First-principles data

With PET-OMAD-S (machine-learned potential), we obtain for CsTlCu2Cl4 (space group I222, No. 23) a bulk modulus of 10 GPa. Calculations on SrHgIn2Ge (space group I4mm, No. 107) (-0.8% biaxial strain in the (110) plane) with PET-MAD-S 1.6 (machine-learned potential) yield an energy relative to the unstrained cell of 0.746 meV/atom and a mean in-plane stress, positive in tension of -0.564 GPa. Calculations on Mg2Zn3S4Se (space group R3m, No. 160) with PET-OMAD-S (machine-learned potential) yield an elastic constant C44 of 16.90 GPa, a Poisson's ratio (Hill average) of 0.340, a longitudinal speed of sound in a polycrystal of 5.160 km/s, a transverse speed of sound in a polycrystal of 2.542 km/s and an elastic Debye temperature of 307.3 K. Calculations on ZnInAsSe (space group R3m, No. 160) (-1% biaxial strain in the (0001) plane) with MACE-MPA-0 (machine-learned potential) yield a volume of 26.5 Å³ per atom. With PET-OMat-S (machine-learned potential), we obtain for Ca2AlSi3 (space group Imm2) a formation energy of -0.37 eV per atom. With DFT (r2SCAN), we obtain for LaCuZnGa2 (space group I-4m2) a volume of 18.9 Å³ per atom. Calculations on AgPtCu (space group P4/nmm) with hybrid DFT (HSE06) yield an elastic constant C33 of 152.0 GPa, an elastic constant C44 of 78.04 GPa, a Poisson's ratio (Hill average) of 0.383, a longitudinal speed of sound in a polycrystal of 3.777 km/s, a transverse speed of sound in a polycrystal of 1.645 km/s and an elastic Debye temperature of 225.3 K. Calculations on ordered Hf0.5Ti0.5Ge2 (space group Amm2, No. 38) with hybrid DFT (HSE06) yield a lowest optical phonon at the zone centre (negative if imaginary) of 96.19 cm⁻¹. With DFT-PBEsol, we obtain for Be2Sn2P3Sb (space group C2, No. 5) a lowest optical phonon at the zone centre (negative if imaginary) of 80.61 cm⁻¹. Calculations on CdPbAsSb (space group Cc, No. 9) with rVV10 yield a density of states within about 0.2 eV of the Fermi level of 0.152 states/eV per atom. With DFT (r2SCAN), we obtain for YZnNiGe2 (space group I-4m2, No. 119) a formation energy of -0.60 eV per atom. With hybrid DFT (HSE06), we obtain for HfWSi2C4 (space group P3m1, No. 156) (remark: without LO-TO splitting) a highest zone-center phonon of 779 cm⁻¹. With PBEsol+D3(BJ), we obtain for Al6PAs4Sb (space group P3m1, No. 156) a calculated smallest direct gap of 0.551 eV. Calculations on InAl4SbAs4 (space group R3m, No. 160) with hybrid DFT (HSE06) yield a volume of 25.2 Å³ per atom. Calculations on K2MgCdSb2 (space group P-4m2) with DFT-PBEsol yield an elastic constant C33 of 37.43 GPa, an elastic constant C44 of 10.98 GPa, a Poisson's ratio (Hill average) of 0.253, a longitudinal speed of sound in a polycrystal of 3.296 km/s, a transverse speed of sound in a polycrystal of 1.897 km/s and an elastic Debye temperature of 199.4 K. With TM, we obtain for LiPt2Au9 (space group P-3m1, No. 164) a density of states within about 0.4 eV of the Fermi level of 0.336 states/eV per atom.